Calculated properties

Crystal & Space group & System & Method & Remark & Result \\
\hline
rearranged clean β-Si3N4(0001) + 9.3 adsorbed HF per nm² & - & surface unit cell of 1.50 nm² & r2SCAN+rVV10 & a rebuilt layer, which a real surface needn't reach & ⟨q_Bader⟩ before modification, surface N sites taking up 1 added H -2.34 e; ⟨q_Bader⟩ after modification, surface N coordinated by 1 added H -2.02 e; mean N–Si back-bond length before modification, for back bonds that stay intact, surface N bonded to 1 of the added H 1.734 Å; mean N–Si back-bond length after modification, intact back bonds of surface N bonded to 1 added H 1.703 Å \\
the reaction SiI3OCH3* → CH3O* + SiI3* on Si-terminated ZrSi2(021) (axes c < a < b) & - & - & harmonic transition-state theory on rev-vdW-DF2 & this method missed its lab check on barriers; the path may rise further; only an estimate, as no saddle converged; further bonds break past the saddle & log10(k1/s⁻¹), forward step, T = 200 °C 10.5; log10(k1/s⁻¹), forward step, T = 300 °C 10.8; log10(k1/s⁻¹), forward step, T = 400 °C 11.0; log10 of the reverse rate constant in s⁻¹ at 300 °C, per site at unit coverages -2.1; log10 of the probability of reaction per surface impingement from the gas at 300 °C -0.3 \\
exchange reaction PtCl2(CO)2(g) + In(CH3)3(g) → Pt(CH3)Cl(CO)2(g) + In(CH3)2Cl(g) & - & - & ωB97M-V//ωB97X-D3(BJ) & not checked against measurements & 298 K activation enthalpy for the singlet channel measured from the separated-reactant asymptote 22.5 kJ/mol \\
CHNH2(ads) → CHNH(ads) + H(ads) on Al/Cu-terminated θ-CuAl2(101) & - & - & RPBE//rev-vdW-DF2 & not checked against measurements & ΔE of reaction with adsorbates at infinite separation -0.15 eV \\
reaction Ru(C6H6)(tmm)* → Ru(cyclo[CCHCHCHCHCH])(tmm)* + H* on Ru(0001) precovered with 7.5 CO per nm² & - & 1.59 nm² cell, tmm: trimethylenemethane & harmonic transition-state theory on r2SCAN+rVV10//rev-vdW-DF2 & the same calculation in rev-vdW-DF2 missed its lab check on clean surfaces' barriers; any barrier to entering the layer is left out; may be too fast, as any rise to the separated fragments isn't counted & decadic logarithm of the reactive sticking coefficient at 300 °C in the absence of blocking by the layer 0.0 \\
HfO2 with the tetragonal P42/nmc structure & - & epitaxially strained to the (101) plane of the polar phase at +3% biaxial strain, in its own lowest-energy orientation & HSE06 on r2SCAN+rVV10 geometries & the same calculation in r2SCAN+rVV10 missed its lab check; the tetragonal cell is distorted, and is tetragonal only on average & energy relative to the polar o-phase (Pca2_1) film 29.6 meV per formula unit \\
a-InGaZnO (In:Ga:Zn = 1:3:6) & - & Ga atom (bonded to 3 O and 1 H; to 4 O without the defect; 1.68 Å from the defect) at an O vacancy holding two H (charge 0; as two H on metals; the missing O was bonded to 2 Ga and 1 Zn; nearest metals Ga at 1.8 Å, Ga at 1.9 Å, Zn at 2.5 Å, Ga at 2.6 Å and Zn at 3.2 Å) & r²SCAN & such values missed their lab check; a learned potential made the glass & ⁷¹Ga quadrupole coupling constant (C_Q) 19.8 MHz; quadrupolar asymmetry parameter ηQ 0.28 \\
bilayer of a-Al2O3 on top of a-InGaZn4O7 & - & added In atom (bonded to 5 O at 2.02 to 2.32 Å; 2.1 Å into the amorphous Al2O3 from the interface) at In on Al's site (charge 0; 2.1 Å into the amorphous Al2O3 from the interface) in a stack & HSE06 ΔSCF & atoms' shifts narrowly missed their lab check; one small model of the interface; includes this model's interface dipole & indium 3d binding energy minus its average over the interior of the amorphous InGaZn4O7 lacking the defect 0.28 eV \\
pristine GaAs(110) & - & C atom (bonded to 3 H and Ga; C-Ga 2.01 Å; one of 2 alike) of intact adsorbed GaMe3, θ = 0.74 nm⁻² & r2SCAN on r2SCAN+rVV10 geometries & at best metastable, as a reacted form is lower & atoms-in-molecules (AIM) charge on C in the ground state -0.42 e; Bader charge of C with the core hole (hole charge included) -1.25 e; Bader electrons gained by the adsorbate upon core-hole creation (overestimates the charge transfer) 0.23 \\
polar orthorhombic (Pca21) ZrO2 with Sn on 6.25% of the cation sites & - & (111) film at +2% biaxial strain, one quasi-random Zr30Sn2O64 cell & r2SCAN+rVV10 & - & effective CN of Sn 5.9; average bond distance of Sn to its bonded neighbors 2.090 Å; effective CN of Zr 6.5; average bond distance of Zr to its bonded neighbors 2.150 Å; effective CN of O 3.3; average bond distance of O to its bonded neighbors 2.146 Å \\
O vacancy with added F near the interface of nitrided SiO2 on the polar faces of 4H-SiC & - & C-face (000-1) 4H-SiC/nitrided a-SiO2 interface 2, 0.6 Å on the SiO2 side & HSE & one site in one model; shallow levels aren't counted; its depth differs with its charge & q at EF = E_CBM (4H-SiC) -1 e \\
Si3H8/CO-covered tetragonal WSi2(112) (Si-terminated, 9.6 CO/nm²) & - & 1.24 nm² surface supercell & rev-vdW-DF2 & the surface itself rearranges; the layer rearranges into a lower form than its reference; the layer has a lower arrangement that the search missed; the search may have missed a lower arrangement of the layer; may include a further rebuilding of the surface; the layer is metastable & q_Bader(ads) 0.06 e; change in work function due to adsorption -0.09 eV; ω_max of the adsorbate (harmonic) 2165 cm-1 \\
single Si vacancy in the near-interface region of Si4O5N2 on (001)-oriented Si & - & 2.1 Å deep on the Si side of interface 1, 4 Si bonds at the site & HSE & one site in one model; one charge is only metastable; this method missed its lab check & -1/-2 CTL referenced to the VBM of amorphous Si4O5N2 3.95 eV; (-1/-2) charge transition level below the CBM of amorphous Si4O5N2 2.06 eV \\
amorphous In-Zn oxide (In:Zn = 1:2) & - & In atom (bonded to 4 O; to 6 O without the defect; 2.64 Å from the defect) at an O vacancy with two H 4.1 and 4.2 Å away (charge 0; as two H on metals; the missing O was bonded to 4 In; the metals nearest to the vacant site are In at 2.3 Å, In at 2.6 Å, In at 2.6 Å, In at 2.8 Å and Zn at 3.0 Å) & r²SCAN & such values missed their lab check, which had only other elements; a learned potential made the glass & indium-115 quadrupolar coupling C_Q 240 MHz; quadrupolar asymmetry parameter ηQ 0.51 \\
silicon-I & - & defect pair of tellurium on a lattice site and sulfur on a lattice site, charge +1, spin 1/2, about Cs symmetry, nucleus: Si with 4 Si at 2.35 to 2.36 Å, 3.87 Å from the atom with the most spin & HSE & probably depends on the cell's size; sensitive to the k-mesh; the isotropic part lacks core polarization & Fermi-contact hyperfine coupling a for silicon-29 -18.2 MHz; anisotropic part b of the silicon-29 hyperfine interaction (where A∥ = a + 2b) -0.65 MHz \\
C & Fd-3m & Pt on C's site, net spin 0 μB at charge +2 and 1 μB at charge +1 & DD-r2SCAN & such values missed their lab check & energy released on relaxing charge state +2 from the equilibrium geometry of charge state +1 to its own 0.29 eV; S (q = +2, from the q = +1 geometry) 9.1; effective phonon energy ħΩ in charge state +2, along the +2/+1 configuration coordinate 31 meV; energy released on relaxing charge state +1 from the equilibrium geometry of charge state +2 to its own 0.28 eV; S (q = +1, from the q = +2 geometry) 9.1; effective phonon energy ħΩ in charge state +1, along the +2/+1 configuration coordinate 30 meV \\
cobalt disilicide & Fm-3m & one O atom captured by the Co monovacancy, O coordinated by 2 Si, vacancy formation energy included, O from H2O releasing H2, removed Co referenced to elemental Co & r²SCAN & not checked against measurements & dissolution energy neglecting zero-point vibrations 2.33 eV; heat of solution with zero-point correction 2.10 eV \\
clean anatase TiO2(101) surface & - & surface Ti atom (bonded to 5 O, and to O of the adsorbate; 0.7 Å below the adsorbate-free surface's top heavy atom) beside intact adsorbed hexafluoroacetylacetone (enol), θ = 0.86 nm⁻² & r2SCAN ΔSCF on r2SCAN+rVV10 geometries & its lab check passed, but had no case like this; at best metastable, as a reacted form is lower; less sure, as electrons probably drifted into a level that the hole pulls down; less sure for a transition metal in a compound & Ti 2p3/2 chemical shift referenced to the substrate's own Ti 2p3/2 line -0.04 eV; Ti 2p3/2 XPS shift due to final-state effects, measured from the substrate's own peak -0.04 eV \\
amorphous HfO2 on amorphous In2O3 & - & O atom (bonded to 1 O at 1.45 Å, 1 Hf at 2.11 Å and 1 In at 2.17 Å; 4.5 Å from the defect's centre; 0.2 Å into the amorphous In2O3 from the interface) at Al on In's site with added H (charge +3; 4.1 Å into the amorphous In2O3 from the interface) in a stack & PBEsol ΔSCF on HSE06 geometries & atoms' shifts narrowly missed their lab check; one small model of the interface; includes a wider rearrangement of the stack & oxygen 1s binding energy minus its average over the interior of the amorphous In2O3 lacking the defect 2.61 eV; O 1s core-level shift in the initial-state approximation, relative to the average for atoms inside the amorphous In2O3 in the absence of the defect 2.34 eV; O 1s CLS, screening part (ref. mean line inside defect-free a-In2O3) 0.27 eV \\
a-InGaZnO (In:Ga:Zn = 2:1:1) & - & O atom (bonded to 2 Ga and 2 Zn; 3.57 Å from the defect) at an O vacancy (charge +2; the missing O was bonded to 2 Ga and 1 Zn; nearest metals Ga at 1.8 Å, Zn at 1.9 Å, Ga at 2.7 Å, Ga at 2.7 Å and Ga at 3.4 Å) & r²SCAN & such values missed their lab check; a learned potential made the glass; the sign means little, as η is near 1 & ¹⁷O QCC (C_Q) 2.33 MHz; quadrupolar asymmetry parameter ηQ 0.92 \\
exchange reaction AlH(CH3)2(g) + GeH4(g) → AlH2(CH3)(g) + GeH3CH3(g) & - & - & PBE0-D3(BJ)//ωB97X-D3(BJ) & not checked against measurements & enthalpy change of the reaction at 298 K 17.1 kJ/mol \\
Ga2O3 in the amorphous phase & - & Ga atom (bonded to 4 O at 1.83 to 1.92 Å) (the lower in coupling of 2 such), quenched structure 6, no defects & r2SCAN with semicore states & such values missed their lab check; a learned potential made the glass; the sign means little, as η is near 1 & ⁷¹Ga quadrupole coupling constant (C_Q) -20.1 MHz \\
AlF2I adsorbate on NiAl(100), Al-terminated & - & - & rev-vdW-DF2 & this method missed its lab check on binding energies & harmonic Gibbs free energy of adsorption at 10 Pa and 200 °C -1.58 eV; harmonic Gibbs free energy of adsorption at 10 Pa and 300 °C -1.32 eV; harmonic Gibbs free energy of adsorption at 10 Pa and 400 °C -1.06 eV \\
an O vacancy holding two H in amorphous In-Ga-Zn oxide (In:Ga:Zn = 1:1:2) & - & mean over sites & r²SCAN & a learned potential made the glass; not checked against measurements & H incorporation energy per atom in the vacancy, referenced to H2 gas, charge +2 when empty and 0 when filled, Fermi level at the CBM (negative is favorable) 0.09 eV \\
a-InGaZnO (In:Ga:Zn = 2:1:3) & - & Zn atom (bonded to 4 O; 2.98 Å from the defect) at an O vacancy with one H 2.2 Å away (charge -1; as H on metal; the missing O was bonded to 1 Ga and 2 Zn; the metals nearest to the vacant site are In at 1.6 Å, In at 1.8 Å, Ga at 2.5 Å, Zn at 2.6 Å and Zn at 3.2 Å) & r²SCAN & not checked against measurements; a learned potential made the glass; the structure isn't a minimum in HSE06; metals trap two of the electrons, and in HSE06 such forms are almost never as stable as charge +1; includes a lasting rearrangement of the glass; without the cell's charged background, about 0.2 eV higher per unit of positive charge; with the core hole its sign may differ & Zn 1s binding energy shift without final-state effects, relative to the Zn average in the defect-free film -0.05 eV; initial-state Zn 1s core-level shift (CLS) from the same atom's binding energy in the pristine structure 0.33 eV \\
sinoite (disilicon dinitride oxide) & - & chromium-on-silicon substitution, charge +1, spin 1/2, about C1 symmetry, nucleus: Si with 1 O at 1.61 Å and 3 N at 1.71 to 1.75 Å, 3.12 Å from the atom with the most spin & PBEsol on HSE06 geometries & the isotropic part lacks core polarization & Fermi-contact hyperfine coupling a for silicon-29 -23.8 MHz; anisotropic part b of the silicon-29 hyperfine interaction (where A∥ = a + 2b) -1.83 MHz \\
MgSiO3 glass & - & one H2O molecule & PBE0-D3(BJ) on r2SCAN+rVV10 geometries & not checked against measurements; a learned potential made the glass; for the intact gas, which may also react with the glass; in some cells a lower path may be missing, or one of the path's saddles is unconfirmed, so the barrier may be too low, or the gas reacts beyond the saddle, or the top is approximate, as no saddle converged & median permeation barrier over 5 cells (highest point on the lowest-barrier path through the glass, relative to the free gas) 1.27 eV; median Ea for diffusion (highest transition state on the easiest route through the glass vs. the most stable site, n = 5 cells) 2.60 eV \\
SnCl4···(CH3)3CNH2 reactant complex on the gas-phase protonolysis pathway to Sn((CH3)3CNH)Cl3 + HCl & - & calculated as a singlet & PBE0-D3(BJ)//ωB97X-D3(BJ) & not checked against measurements & relative enthalpy ΔH at 298 K (isolated reactants taken as zero) -68.2 kJ/mol \\
the aqueous oxidation of the Si-Si bond of Si(SiH3)2F-SiH3 (a cluster model of silicon) by H2O2 with HF & - & 3 further explicit waters, etchant at 1 mol/L, its parts already together, multistep oxidation & r2SCAN-D4/SMD//B3LYP-D4 & this method missed its lab check & free energy of the pre-reaction complex with respect to the isolated reactants at 25 °C 23.3 kJ/mol; free energy of TS1 (Si–O formation with H transfer) relative to the isolated reactants at 25 °C 43.4 kJ/mol; free energy of the adduct intermediate relative to the isolated reactants at 25 °C 44.1 kJ/mol; Gibbs free energy change from the free reactants to the second transition state (Si–O bond forms as the Si–Si and O–O bonds break, with 3 hydrogen transfers) at 25 °C 54.3 kJ/mol; free energy of the product complex with respect to the isolated reactants at 25 °C -490.7 kJ/mol \\
the reaction Ru(EtCp)2* → Ru(cyclo[C(CHCH3)CHCHCHCH])(EtCp)* + H* on Al-terminated RuAl(100) precovered with 6.2 CH3 per nm² & - & 1.61 nm² cell & harmonic transition-state theory on r2SCAN+rVV10//rev-vdW-DF2 & the same calculation in rev-vdW-DF2 missed its lab check on clean surfaces' barriers; may be too fast, as any rise to the separated fragments isn't counted & log10(k1/s⁻¹), forward step, T = 200 °C -5.5; log10(k1/s⁻¹), forward step, T = 300 °C -2.2; log10(k1/s⁻¹), forward step, T = 400 °C 0.1; decadic logarithm of the reactive sticking coefficient at 300 °C in the absence of blocking by the layer -12.5 \\
hafnium disilicide & Cmcm & C49 (axis setting c < a < b) & RPBE & - & a-axis lattice constant 3.704 Å; b-axis length 14.720 Å; lattice constant c 3.676 Å \\
O_i near the Al2O3/GaAs(001) interface with Ga termination & - & 8.1 Å into the GaAs from interface 2, the lower cation-terminated (001) face of GaAs against Al2O3, bonded to 1 As + 1 Ga at charge 0, bonded to 4 Ga at charge -2 & HSE & one site in one model; a metastable level; this method missed its lab check & vertical charge transition level above the GaAs VBM (charge -1 → -2) 0.43 eV; lattice relaxation energy following the vertical -1 → -2 transition 0.23 eV; configuration-coordinate difference ΔQ between the -1 and -2 charge states 2.5 amu^½ Å \\